| Crystal | Space group | System | Theory | Remark | Defect formation energy [eV] |
|---|---|---|---|---|---|
| In1 Pt1 Rh2 | #123 | neutral Pt vacancy (V(Pt)), 32-atom cell, from the pure elements | rMS-RPBEl | doubtful: it includes the strain energy of another functional's geometry | 2.02 |
| ordered Ga₀.₇₅Al₀.₂₅BN₂ | #8 | neutral Ga antisite on the B site (Ga(B)) (site 2 of 3), 32-atom cell, from the pure elements | rVV10 | - | 1.96 |
| Cu1 Pd12 Sb3 | #123 | neutral Sb antisite on the Pd site (Sb(Pd)) (site 4 of 5), 32-atom cell, from the pure elements | r2SCAN meta-GGA | - | -0.01 |
| Al2 In1 N4 Y1 | #82 | neutral N vacancy (V(N)), 40-atom cell, from the pure elements | mBEEF | doubtful: it includes the strain energy of another functional's geometry | 3.69 |
| BaZn3P3 | Pm-3n | neutral P vacancy, 28-atom cell, from the pure elements | BEEF-vdW | doubtful: it includes the strain energy of another functional's geometry | 0.89 |
| Al1 Ni1 Pd1 Ti1 | #216 | neutral Ti antisite on the Ni site (Ti(Ni)), 32-atom cell, from the pure elements | HSE06 hybrid DFT | doubtful: it includes the strain energy of another functional's geometry | 0.25 |
| I6 K1 Na2 Sc1 | #146 | neutral Na vacancy (V(Na)) (site 1 of 2), 30-atom cell, from the pure elements | N12 | doubtful: it includes the strain energy of another functional's geometry | 2.97 |
| ordered CaCuP₀.₅As₀.₅ | #187 | neutral Cu antisite on the Ca site (Cu(Ca)), 24-atom cell, from the pure elements | r2SCAN+D3(BJ) | doubtful: it includes the strain energy of another functional's geometry | 3.84 |
| WMoRuNi | Pmmm | neutral Ni-on-W antisite, 32-atom cell, from the pure elements | vdW-DF-cx | doubtful: it includes the strain energy of another functional's geometry | 0.47 |
| Ba1 In3 Zn1 | #107 | neutral B interstitial (Bᵢ), 25-atom cell, from the pure elements | PET-MAD-S 1.6 (machine-learned potential) | - | 2.76 |
| Al5 Co1 Nb1 | #123 | neutral Co vacancy (V(Co)), 28-atom cell, from the pure elements | DFT (PBEsol) | - | 2.02 |
| Mn7 O12 Y1 | #204 | neutral Mn vacancy (V(Mn)) (4-fold site), 40-atom cell, from the pure elements | r2SCAN meta-GGA | not the ground state | 3.76 |
| Sc3Pd2 | R-3 | neutral Sc vacancy (5-fold site), 30-atom cell, Sc-rich | HSE06 hybrid DFT | doubtful: it includes the strain energy of another functional's geometry | 2.33 |
| Al1 Ir2 Sr1 Ta1 | #119 | neutral Ir vacancy (V(Ir)), 25-atom cell, from the pure elements | PET-MAD-S 1.6 (machine-learned potential) | - | 3.78 |
| Ru6 Si5 Zn1 | #12 | neutral Zn antisite on the Ru site (Zn(Ru)) (next to 6 Ru, 6 Si and 2 Zn), 24-atom cell, from the pure elements | r2SCAN meta-GGA | - | 2.27 |
| Pd6 Sc1 Zr1 | #123 | neutral Zr vacancy (V(Zr)), 32-atom cell, from the pure elements | r2SCAN meta-GGA | doubtful | 5.06 |